DFT results

Formula  Space group  Case  Theory  Remark  Result
monoclinic HfO2  P21/c  B on Hf's site  DD-RSH-CAM  this method missed its lab check on levels  ZPL energy for electron capture by the 0 charge state 5.06 eV; Franck–Condon shift for electron capture at charge 0 1.61 eV; mean phonon energy ħω for electron capture at q = 0 59 meV; lower-bound estimate of the Huang–Rhys parameter S for electron trapping in charge state 0 27.3; classical energy barrier to non-radiative electron capture by the defect in charge state 0 1.86 eV; luminescence peak if a centre of charge 0 captures an electron radiatively 3.46 eV
Dy2O3 (dysprosia)  Ia-3, #206  Cu(i)  HSE06  a lower state may be missing; the carriers may be the host's own; this method missed its lab check on levels  ZPL energy for electron capture by the +2 charge state 4.20 eV; Franck–Condon shift for electron capture at charge +2 1.60 eV; luminescence peak if a centre of charge +2 captures an electron radiatively 2.60 eV; emission FWHM at 300 K for electron capture in charge state +2 0.76 eV
beta-Si3N4  P63/m  interstitial Al  DD-RSH-CAM  a lower state may be missing; the guest may have taken a host atom's site; this method missed its lab check on levels  E_ZPL (hole capture, initial charge 0) 3.81 eV; reorganisation energy λ for hole capture by a centre of charge 0 1.09 eV; average phonon energy for hole capture in charge state 0 54 meV; Huang–Rhys factor (lower bound) for hole capture in the 0 charge state 20.4; classical activation energy for non-radiative capture of a hole by the defect with charge 0 1.69 eV; peak emission energy Eem for hole capture at charge 0 (if radiative) 2.72 eV
YAG (Y3Al5O12)  Ia-3d  Na on Y's site  r2SCAN with HSE06 band edges + a polaron self-interaction correction  -  ZPL energy for electron capture by the -1 charge state 4.16 eV; Franck–Condon shift for electron capture at charge -1 1.26 eV; mean phonon energy ħω for electron capture at q = -1 67 meV; lower-bound estimate of the Huang–Rhys parameter S for electron trapping in charge state -1 18.8; classical energy barrier to non-radiative electron capture by the defect in charge state -1 1.67 eV; emission FWHM at 300 K for electron capture in charge state -1 0.74 eV
ZnInGaO4 (indium gallium zinc oxide)  R3m, #160  N(i)  DD-RSH-CAM  a lower state may be missing; this method missed its lab check on levels  ZPL energy for electron capture by the +3 charge state 2.46 eV; Franck–Condon shift for electron capture at charge +3 1.62 eV; mean phonon energy ħω for electron capture at q = +3 133 meV; classical energy barrier to non-radiative electron capture by the defect in charge state +3 0.11 eV
A-type lanthana  -  Cr(La)  DD-RSH-CAM  this method missed its lab check on levels  ZPL energy for electron capture by the +1 charge state 3.36 eV; Franck–Condon shift for electron capture at charge +1 1.83 eV; mean phonon energy ħω for electron capture at q = +1 85 meV; lower-bound estimate of the Huang–Rhys parameter S for electron trapping in charge state +1 21.6; classical energy barrier to non-radiative electron capture by the defect in charge state +1 0.32 eV; luminescence peak if a centre of charge +1 captures an electron radiatively 1.53 eV
m-zirconium dioxide  -  W(i)  r2SCAN with HSE06 band edges  a lower state may be missing; an unsure finite-size correction  ZPL energy for electron capture by the +4 charge state 2.83 eV; Franck–Condon shift for electron capture at charge +4 1.12 eV; mean phonon energy ħω for electron capture at q = +4 66 meV; classical energy barrier to non-radiative electron capture by the defect in charge state +4 0.65 eV; emission FWHM at 300 K for electron capture in charge state +4 0.69 eV
GeAsSe  Pnna  F on Se's site  r2SCAN+rVV10 with HSE06 band edges  a charge may not be stable; this method missed its lab check on levels  E_ZPL (hole capture, initial charge 0) 1.17 eV; reorganisation energy λ for hole capture by a centre of charge 0 0.62 eV; average phonon energy for hole capture in charge state 0 13 meV; Huang–Rhys factor (lower bound) for hole capture in the 0 charge state 49.6; classical activation energy for non-radiative capture of a hole by the defect with charge 0 0.12 eV; emission FWHM at 300 K for hole capture in charge state 0 0.43 eV
h-BN  P63/mmc  interstitial Au  r2SCAN+rVV10 with HSE06 band edges  a lower state may be missing  E_ZPL (hole capture, initial charge 0) 3.16 eV; reorganisation energy λ for hole capture by a centre of charge 0 1.01 eV; average phonon energy for hole capture in charge state 0 79 meV; classical activation energy for non-radiative capture of a hole by the defect with charge 0 1.16 eV; emission FWHM at 300 K for hole capture in charge state 0 0.70 eV
2H-WSe2  P63/mmc  H on Se's site  DD-RSH-CAM  this method missed its lab check on levels  E_ZPL (hole capture, initial charge -1) 1.03 eV; reorganisation energy λ for hole capture by a centre of charge -1 0.09 eV; average phonon energy for hole capture in charge state -1 19 meV; Huang–Rhys factor (lower bound) for hole capture in the -1 charge state 4.7; classical activation energy for non-radiative capture of a hole by the defect with charge -1 2.44 eV; peak emission energy Eem for hole capture at charge -1 (if radiative) 0.94 eV
3C-SiC  F-43m  interstitial Pt  HSE06  a lower state may be missing; this method missed its lab check on levels  E_ZPL (hole capture, initial charge 0) 1.18 eV; reorganisation energy λ for hole capture by a centre of charge 0 0.32 eV; average phonon energy for hole capture in charge state 0 72 meV; Huang–Rhys factor (lower bound) for hole capture in the 0 charge state 4.5; classical activation energy for non-radiative capture of a hole by the defect with charge 0 0.57 eV; peak emission energy Eem for hole capture at charge 0 (if radiative) 0.86 eV
ferroelectric LN  R3c, #161  Ru(i)  r2SCAN with HSE06 band edges  a lower state may be missing; an unsure finite-size correction; a charge may not be stable; the guest may have taken a host atom's site  E_ZPL (hole capture, initial charge +3) 2.74 eV; reorganisation energy λ for hole capture by a centre of charge +3 1.00 eV; average phonon energy for hole capture in charge state +3 61 meV; Huang–Rhys factor (lower bound) for hole capture in the +3 charge state 16.3; classical activation energy for non-radiative capture of a hole by the defect with charge +3 0.76 eV; emission FWHM at 300 K for hole capture in charge state +3 0.64 eV
InAl7N8  Cm  Zr on Al's site, an ordered alloy, on the 4b site with 4 N neighbours at a mean 1.90 Å  HSE06  this method missed its lab check on levels  E_ZPL (hole capture, initial charge 0) 4.23 eV; reorganisation energy λ for hole capture by a centre of charge 0 0.86 eV; average phonon energy for hole capture in charge state 0 72 meV; Huang–Rhys factor (lower bound) for hole capture in the 0 charge state 12.0; classical activation energy for non-radiative capture of a hole by the defect with charge 0 3.31 eV; peak emission energy Eem for hole capture at charge 0 (if radiative) 3.37 eV
molybdenite (molybdenum disulphide)  P6_3/mmc, #194  Ru(i)  DD-RSH-CAM  a lower state may be missing; a charge may not be stable; this method missed its lab check on levels  ZPL energy for electron capture by the +1 charge state 0.89 eV; Franck–Condon shift for electron capture at charge +1 0.14 eV; mean phonon energy ħω for electron capture at q = +1 40 meV; lower-bound estimate of the Huang–Rhys parameter S for electron trapping in charge state +1 3.5; classical energy barrier to non-radiative electron capture by the defect in charge state +1 1.00 eV; luminescence peak if a centre of charge +1 captures an electron radiatively 0.75 eV
cubic Y2O3  Ia-3  Zn on Y's site, on the 24d site with 6 O neighbours at a mean 2.28 Å  DD-RSH-CAM  a charge may not be stable; this method missed its lab check on levels  ZPL energy for electron capture by the 0 charge state 4.69 eV; Franck–Condon shift for electron capture at charge 0 1.44 eV; mean phonon energy ħω for electron capture at q = 0 48 meV; lower-bound estimate of the Huang–Rhys parameter S for electron trapping in charge state 0 29.9; classical energy barrier to non-radiative electron capture by the defect in charge state 0 1.84 eV; luminescence peak if a centre of charge 0 captures an electron radiatively 3.26 eV
Al3YN4  Cm, #8  Ni(i), ordered phase of the alloy  DD-RSH-CAM  a lower state may be missing; this method missed its lab check on levels  E_ZPL (hole capture, initial charge +1) 2.45 eV; reorganisation energy λ for hole capture by a centre of charge +1 1.06 eV; average phonon energy for hole capture in charge state +1 57 meV; Huang–Rhys factor (lower bound) for hole capture in the +1 charge state 18.7; classical activation energy for non-radiative capture of a hole by the defect with charge +1 0.45 eV; peak emission energy Eem for hole capture at charge +1 (if radiative) 1.39 eV
Al7ScN8  Cm, #8  C(i), ordered phase of the alloy  HSE06  a lower state may be missing; this method missed its lab check on levels  E_ZPL (hole capture, initial charge 0) 2.81 eV; reorganisation energy λ for hole capture by a centre of charge 0 0.93 eV; average phonon energy for hole capture in charge state 0 127 meV; Huang–Rhys factor (lower bound) for hole capture in the 0 charge state 7.4; classical activation energy for non-radiative capture of a hole by the defect with charge 0 0.94 eV; peak emission energy Eem for hole capture at charge 0 (if radiative) 1.87 eV
beta-gallium(III) oxide  C2/m, #12  Rh(Ga), Wyckoff position 4i, 6-fold coordinated by O, average bond length 2.00 Å  HSE06  -  ZPL energy for electron capture by the +1 charge state 2.69 eV; Franck–Condon shift for electron capture at charge +1 0.80 eV; mean phonon energy ħω for electron capture at q = +1 83 meV; lower-bound estimate of the Huang–Rhys parameter S for electron trapping in charge state +1 9.7; classical energy barrier to non-radiative electron capture by the defect in charge state +1 1.11 eV; luminescence peak if a centre of charge +1 captures an electron radiatively 1.89 eV
alpha-aluminum oxide  R-3c, #167  Mo(i)  DD-RSH-CAM  a lower state may be missing; the guest may have taken a host atom's site; this method missed its lab check on levels  E_ZPL (hole capture, initial charge +2) 6.05 eV; reorganisation energy λ for hole capture by a centre of charge +2 3.28 eV; peak emission energy Eem for hole capture at charge +2 (if radiative) 2.77 eV; emission FWHM at 300 K for hole capture in charge state +2 1.12 eV
zinc blende GeSi  F-43m, #216  Mn(i)  DD-RSH-CAM  a lower state may be missing; a less sure level; this method missed its lab check on levels  E_ZPL (hole capture, initial charge +1) 0.73 eV; reorganisation energy λ for hole capture by a centre of charge +1 0.10 eV; peak emission energy Eem for hole capture at charge +1 (if radiative) 0.63 eV; emission FWHM at 300 K for hole capture in charge state +1 0.17 eV
rutile stannic oxide  P4_2/mnm, #136  Rh(Sn)  DD-RSH-CAM  -  ZPL energy for electron capture by the +1 charge state 2.61 eV; Franck–Condon shift for electron capture at charge +1 0.72 eV; mean phonon energy ħω for electron capture at q = +1 81 meV; lower-bound estimate of the Huang–Rhys parameter S for electron trapping in charge state +1 8.9; classical energy barrier to non-radiative electron capture by the defect in charge state +1 1.24 eV; luminescence peak if a centre of charge +1 captures an electron radiatively 1.89 eV
Si2ON2  Cmc21  Ru on Si's site  DD-RSH-CAM  -  E_ZPL (hole capture, initial charge -1) 4.30 eV; reorganisation energy λ for hole capture by a centre of charge -1 1.28 eV; average phonon energy for hole capture in charge state -1 85 meV; Huang–Rhys factor (lower bound) for hole capture in the -1 charge state 15.1; classical activation energy for non-radiative capture of a hole by the defect with charge -1 1.77 eV; peak emission energy Eem for hole capture at charge -1 (if radiative) 3.01 eV
ZnSe (zinc(II) selenide)  -  Fe(Zn)  r2SCAN with HSE06 band edges  this method missed its lab check on levels  ZPL energy for electron capture by the +1 charge state 1.66 eV; Franck–Condon shift for electron capture at charge +1 0.22 eV; mean phonon energy ħω for electron capture at q = +1 24 meV; lower-bound estimate of the Huang–Rhys parameter S for electron trapping in charge state +1 9.1; classical energy barrier to non-radiative electron capture by the defect in charge state +1 2.38 eV; emission FWHM at 300 K for electron capture in charge state +1 0.26 eV
zinc blende aluminium phosphide  -  Cr(Al)  HSE06  this method missed its lab check on levels  E_ZPL (hole capture, initial charge -1) 1.39 eV; reorganisation energy λ for hole capture by a centre of charge -1 0.22 eV; average phonon energy for hole capture in charge state -1 43 meV; Huang–Rhys factor (lower bound) for hole capture in the -1 charge state 5.2; classical activation energy for non-radiative capture of a hole by the defect with charge -1 1.52 eV; peak emission energy Eem for hole capture at charge -1 (if radiative) 1.17 eV